Within hybrid DFT (HSE06), Pt_C in cubic diamond (C) (charge state +1, 1 unpaired electron) (remark: rough, as its electronic state depends on the k-points) is found to have a d_Pt–C (4 nearest C) of 1.85 Å.